Simulation summary

AlScInN3 [P3m1, No. 156], neutral Al vacancy, 24-atom host supercell | PBE | average nearest-neighbor outward relaxation at the defect site 0.146 Å | greatest distance moved by any host atom 0.179 Å
Zr2TiN3 [P2/m, No. 10], neutral Ti vacancy, 24-atom host supercell | r2SCAN | average nearest-neighbor outward relaxation at the defect site 0.147 Å | greatest distance moved by any host atom 0.158 Å
BaHgO2 [R-3m, No. 166], neutral antisite Hg on the Ba sublattice, 28-atom host supercell | PBEsol | average nearest-neighbor outward relaxation at the defect site -0.188 Å | greatest distance moved by any host atom 0.197 Å
YSc4N5 [C2/m, No. 12], neutral Sc vacancy (site 1 of 2), 30-atom host supercell | r2SCAN | average nearest-neighbor outward relaxation at the defect site 0.173 Å | greatest distance moved by any host atom 0.211 Å
Ti5Sn3 [P6_3/mcm, No. 193], neutral Sn vacancy, 32-atom host supercell | PBEsol | average nearest-neighbor outward relaxation at the defect site -0.059 Å | greatest distance moved by any host atom 0.446 Å
Ga4PAs2Sb [P3m1, No. 156], neutral Ga vacancy (next to 1 As and 3 Sb), 32-atom host supercell | PBE | average nearest-neighbor outward relaxation at the defect site -0.338 Å | greatest distance moved by any host atom 0.368 Å
CoC2N2S2 [C2/m, No. 12], neutral antisite C on the Co sublattice, 28-atom host supercell | r2SCAN+rVV10 | average nearest-neighbor outward relaxation at the defect site 0.127 Å | greatest distance moved by any host atom 0.617 Å
HfTiN [Cmmm, No. 65], neutral antisite Ti on the Hf sublattice, 24-atom host supercell | PBEsol | average nearest-neighbor outward relaxation at the defect site -0.058 Å | greatest distance moved by any host atom 0.075 Å
Ga5AlN6 [Cm], neutral N vacancy (site 1 of 6), 36-atom cell | PBEsol | average nearest-neighbor outward relaxation at the defect site -0.038 Å | greatest distance moved by any host atom 0.111 Å
TiSn3S4Se4 [P3m1], neutral Se vacancy (site 3 of 4), 36-atom cell | PBE+D3(BJ) | average nearest-neighbor outward relaxation at the defect site 0.005 Å | greatest distance moved by any host atom 0.648 Å
HfNb2CN2 [P-3m1, No. 164], neutral Nb vacancy, 24-atom host supercell | PBEsol | average nearest-neighbor outward relaxation at the defect site 0.025 Å | greatest distance moved by any host atom 0.104 Å
TiSiN2O [Cc, No. 9], neutral Ti vacancy, 40-atom host supercell | PBEsol | average nearest-neighbor outward relaxation at the defect site 0.224 Å | greatest distance moved by any host atom 0.788 Å
CdZn2Se3 [P3m1, No. 156], neutral antisite Cd on the Zn sublattice (site 4 of 4), 48-atom host supercell | r2SCAN | average nearest-neighbor outward relaxation at the defect site 0.138 Å | greatest distance moved by any host atom 0.148 Å
In2GaSb3 [P3m1, No. 156], neutral antisite In on the Sb sublattice (next to 4 In), 24-atom host supercell | r2SCAN | average nearest-neighbor outward relaxation at the defect site -0.006 Å | greatest distance moved by any host atom 0.060 Å
Sr3Sc2Cu2O5S2 [I4/mmm, No. 139], neutral Sr vacancy (12-fold site), 28-atom host supercell | PBEsol | average nearest-neighbor outward relaxation at the defect site 0.101 Å | greatest distance moved by any host atom 0.217 Å
YAuSn [P6_3mc, No. 186], neutral Sn vacancy, 36-atom host supercell | r2SCAN | average nearest-neighbor outward relaxation at the defect site -0.148 Å | greatest distance moved by any host atom 0.417 Å
B20 rhodium germanide, neutral antisite Ge on the Rh sublattice, 32-atom host supercell | r2SCAN | average nearest-neighbor outward relaxation at the defect site 0.030 Å | greatest distance moved by any host atom 0.202 Å
Y2Sc2InN5 [R3m, No. 160], neutral antisite Sc on the Y sublattice (site 2 of 2), 30-atom host supercell | PBEsol | average nearest-neighbor outward relaxation at the defect site -0.070 Å | greatest distance moved by any host atom 0.081 Å
Na6Cl5Br [C2/m, No. 12], neutral Cl vacancy (site 1 of 3), 36-atom host supercell | PBEsol | average nearest-neighbor outward relaxation at the defect site 0.006 Å | greatest distance moved by any host atom 0.027 Å
W4S3Se5 [P3m1, No. 156], neutral antisite Se on the W sublattice (site 1 of 4), 36-atom host supercell | PBE+D3(BJ) | average nearest-neighbor outward relaxation at the defect site 0.132 Å | greatest distance moved by any host atom 0.176 Å
fct CoPt, neutral Pt vacancy, 32-atom host supercell | PBEsol | average nearest-neighbor outward relaxation at the defect site -0.057 Å | greatest distance moved by any host atom 0.060 Å
Ge6Si5C [P3m1, No. 156], neutral antisite Ge on the Si sublattice (site 5 of 5), 36-atom host supercell | PBEsol | average nearest-neighbor outward relaxation at the defect site 0.036 Å | greatest distance moved by any host atom 0.044 Å
Sn4GeSeTe4 [Cm, No. 8], neutral antisite Ge on the Sn sublattice (site 4 of 4), 30-atom host supercell | PBEsol | average nearest-neighbor outward relaxation at the defect site -0.098 Å | greatest distance moved by any host atom 0.122 Å
Al2GaP2As [Imm2, No. 44], neutral antisite Al on the Ga sublattice, 30-atom host supercell | PBEsol | average nearest-neighbor outward relaxation at the defect site 0.004 Å | greatest distance moved by any host atom 0.007 Å
In3Ga2AlP6 [P3m1, No. 156], neutral antisite Al on the In sublattice (site 3 of 3), 36-atom host supercell | PBE | average nearest-neighbor outward relaxation at the defect site -0.146 Å | greatest distance moved by any host atom 0.178 Å
NbWMoSi6 [Fmm2, No. 42], neutral Si vacancy (next to 1 Mo, 3 Nb, 5 Si and 1 W), 27-atom host supercell | PBEsol | average nearest-neighbor outward relaxation at the defect site 0.010 Å | greatest distance moved by any host atom 0.071 Å
Si5C4Ge [Cm], neutral Ge-on-Si antisite (next to 3 C), 30-atom cell | r2SCAN | average nearest-neighbor outward relaxation at the defect site 0.070 Å | greatest distance moved by any host atom 0.075 Å
NbWTe4 [P-6m2, No. 187], neutral antisite Te on the Nb sublattice, 24-atom host supercell | rev-vdW-DF2 | average nearest-neighbor outward relaxation at the defect site 0.273 Å | greatest distance moved by any host atom 0.611 Å
HT-LCO, neutral antisite Co on the Li sublattice, (0001)-oriented, in-plane biaxial strain of +2%, supercell size 28 atoms | PBE | average nearest-neighbor outward relaxation at the defect site -0.040 Å | greatest distance moved by any host atom 0.055 Å
platinum, neutral vacancy, 27-atom host supercell | PBEsol | average nearest-neighbor outward relaxation at the defect site -0.059 Å | greatest distance moved by any host atom 0.059 Å
Ti8C5 [R-3m, No. 166], neutral Ti vacancy (3-fold site), 26-atom host supercell | PBEsol | average nearest-neighbor outward relaxation at the defect site 0.067 Å | greatest distance moved by any host atom 0.069 Å
TaNbCo4 [F-43m], neutral Co-on-Nb antisite, 24-atom cell | PBEsol | average nearest-neighbor outward relaxation at the defect site -0.047 Å | greatest distance moved by any host atom 0.182 Å